GGA-PBEsol predicts that Pt5Ga (Cmmm) has a formation enthalpy of -0.29 eV per atom.
GGA-PBEsol predicts that HgSnAsSb (I2_12_12_1) has a formation enthalpy of 0.04 eV per atom.